{"compound": "first transition state for In–N bond cleavage in In(OH)2(H2O)-NH2 (InN cluster model) by HBr in water", "system": "3 further explicit waters, etchant at 1 mol/L, its parts already together, a path on which the metal first binds the new group; at this point: In-Br forms", "method": "B3LYP-D4/C-PCM", "interatomic distance r(In-N) for the bond to the departing group [angstrom]": 2.222, "magnitude of the imaginary frequency ν‡ [1/cm]": 43, "interatomic distance r(In-Br) for the developing bond [angstrom]": 3.386, "attack angle relative to the bond to the leaving group [degrees]": 150}
{"compound": "first transition state for In-N bond cleavage by HF with H3O⁺ in the InN cluster model In(OH)2(H2O)-NHIn(OH)2(H2O) in water", "system": "3 further explicit waters, etchant at 1 mol/L, its parts already together, a path on which the metal first binds the new group; at this point: In-F forms", "method": "B3LYP-D4/C-PCM", "interatomic distance r(In-N) for the bond to the departing group [angstrom]": 2.203, "magnitude of the imaginary frequency ν‡ [1/cm]": 92, "interatomic distance r(In-F) for the developing bond [angstrom]": 2.845, "attack angle relative to the bond to the leaving group [degrees]": 82}
{"compound": "second transition state of In-N bond breaking during aqueous etching of InN with HBr (modeled by the In(OH)2(H2O)-NH2 cluster)", "system": "3 further explicit waters, etchant at 1 mol/L, its parts already together, a path on which the metal first binds the new group; at this point: In-N breaks", "method": "B3LYP-D4/C-PCM", "interatomic distance r(In-N) for the bond to the departing group [angstrom]": 3.148, "magnitude of the imaginary frequency ν‡ [1/cm]": 110}
{"compound": "the first transition state in the aqueous cleavage of the In-N bond of In(OH)2(H2O)-NH2 (a cluster model of InN) by HF", "system": "3 further explicit waters, etchant at 1 mol/L, a path on which the metal first binds the new group; at this point: In-F forms", "method": "B3LYP-D4/C-PCM", "interatomic distance r(In-N) for the bond to the departing group [angstrom]": 2.213, "magnitude of the imaginary frequency ν‡ [1/cm]": 80, "interatomic distance r(In-F) for the developing bond [angstrom]": 2.873, "attack angle relative to the bond to the leaving group [degrees]": 67}
{"compound": "second transition state of In-N bond breaking during aqueous etching of InN with HF (modeled by the InCl2(H2O)-NH2 cluster)", "system": "3 further explicit waters, etchant at 1 mol/L, a path on which the metal first binds the new group; at this point: In-N breaks", "method": "B3LYP-D4/C-PCM", "interatomic distance r(In-N) for the bond to the departing group [angstrom]": 3.038, "magnitude of the imaginary frequency ν‡ [1/cm]": 146}
{"compound": "transition state in the aqueous cleavage of the In-N bond of In(OH)2(H2O)-NHIn(OH)2(H2O) (a cluster model of InN) by OH⁻", "system": "3 further explicit waters, etchant at 1 mol/L, hydrolysis; at this point: In-N breaks", "method": "B3LYP-D4/C-PCM", "interatomic distance r(In-N) for the bond to the departing group [angstrom]": 3.101, "magnitude of the imaginary frequency ν‡ [1/cm]": 133}
{"compound": "gaseous In(hmds)⁺", "system": "doublet, cation of: (bis(trimethylsilyl)amido)indium", "method": "ωB97X-D3(BJ)", "r(In-N) [angstrom]": 2.361}
{"compound": "gaseous In(NEtMe)2⁺", "system": "singlet, cation of: bis(ethylmethylamido)indium", "method": "ωB97X-D3(BJ)", "remark": "the ion is at best metastable", "In(center)–N(ligand) distance [angstrom]": 1.928, "bond angle ∠(N–In–N) [degrees]": 178}
{"compound": "gaseous In(NCO)3⁻", "system": "doublet, anion of: tris(isocyanato)indium", "method": "ωB97X-D3(BJ)", "In(center)–N(ligand) distance [angstrom]": 2.115, "bond angle ∠(N–In–N) [degrees]": 104}
{"compound": "reaction intermediate for cleavage of the In–N bond in In(OH)2(H2O)-NHIn(OH)2(H2O) (InN cluster model) by HCl in aqueous solution", "system": "3 further explicit waters, etchant at 1 mol/L, its parts already together, a path on which the metal first binds the new group; at this point: with the bond whole and a new group other than water on the metal", "method": "B3LYP-D4/C-PCM", "interatomic distance r(In-N) for the bond to the departing group [angstrom]": 2.187, "In-Cl bond length (entering group) [angstrom]": 2.530, "angle between the newly formed bond and the leaving-group bond [degrees]": 98}
{"compound": "intermediate formed during F⁻-induced In–N scission of the InN model cluster In(OH)2(H2O)-NHIn(OH)2(H2O) in water", "system": "3 further explicit waters, etchant at 1 mol/L, a path on which the metal first binds the new group; at this point: with the bond whole and a new group other than water on the metal", "method": "B3LYP-D4/C-PCM", "interatomic distance r(In-N) for the bond to the departing group [angstrom]": 2.169, "In-F bond length (entering group) [angstrom]": 2.142, "angle between the newly formed bond and the leaving-group bond [degrees]": 91}
{"compound": "InCl2(H2O)-NH2(aq)", "system": "before any attack on the bond shown by the dash, its lowest tautomer has a proton moved", "method": "B3LYP-D4/C-PCM", "interatomic distance r(In-N) for the bond to the departing group [angstrom]": 2.212}